We ran r2SCAN on Ba2MgCdZn2Se6 (space group C2/m) (-0.8% (010) biaxial strain) and found that its volume is 26 Å^3/atom.

When titanium ruthenium telluride (TiRuTe) (space group F-43m) is calculated with HSE06, the theoretical E_gap is 1.7 eV.

We ran PBEsol on chalcopyrite copper gallium ditelluride (uniaxially strained by +1% along [100]) and found that its lowest optical phonon frequency at Γ (imaginary shown as negative) is 55.80 cm⁻¹.

When Cs2SnBrCl3I2 (space group Fmm2) is calculated with r2SCAN, the volume is 38 Å^3/atom.